V3Cu2 in I4/mmm was studied in PET-MAD-S 1.6 (machine-learned potential), where its incompressibility equals 164 GPa. rhombohedral NaSbSSe in No. 160 was studied in DFT-PBEsol, where its incompressibility equals 42 GPa. Within SevenNet-0 (machine-learned potential), monoclinic intermetallic Sr₄CdAg₃In₄ in No. 6 is found to have an incompressibility of 34 GPa. orthorhombic tantalum niobium vanadium nitride (TaNbVN₃) in No. 38 was studied in DFT-PBEsol, where its incompressibility equals 343 GPa. Within PET-MAD-S 1.6 (machine-learned potential), tetragonal intermetallic Mg₂AuSn in No. 123 is found to have an incompressibility of 58 GPa. Within HSE12s, CoNiB2 in Amm2 is found to have an incompressibility of 314 GPa. Within PET-MAD-S 1.6 (machine-learned potential), Au2Cu3In in P-62m is found to have an incompressibility of 119 GPa. WRhCu2 in P4/mmm was studied in DFT-PBEsol, where its incompressibility equals 236 GPa. RhInBr6 in C2 was studied in PET-OMat-S+D3(BJ) (machine-learned potential), where its incompressibility equals 16 GPa. Within AM05, cubic tantalum cobalt silicide (TaCoSi) in No. 216 is found to have an incompressibility of 216 GPa. Within SevenNet-0 (machine-learned potential), Cs3Cd2Cl7 in I4/mmm is found to have an incompressibility of 23 GPa. Within DFT-PBEsol, orthorhombic ordered Ba₀.₅Sr₀.₅Ag₂ in No. 71 is found to have an incompressibility of 41 GPa.